Calculated properties

We ran r2SCAN on La3Rh2Ga2 (Pbcm) and found that its closest Rh–Ga contact distance is 2.62 angstrom, its closest La–Rh contact distance is 2.86 angstrom and its closest La–Ga contact distance is 3.12 angstrom.
When Hf2TiN3 (Immm) is calculated with r2SCAN, the closest Hf–N contact distance is 2.21 angstrom and the closest Ti–N contact distance is 2.22 angstrom.
When Fe2Pd8Ge (C2/m) is calculated with r2SCAN, the closest Fe–Pd contact distance is 2.51 angstrom and the closest Pd–Ge contact distance is 2.55 angstrom.
When Ti6WSn (Amm2) is calculated with r2SCAN, the nearest-neighbour spacing d(Ti–Ti) is 2.71 angstrom, the closest Ti–W contact distance is 2.72 angstrom and the closest Ti–Sn contact distance is 2.86 angstrom.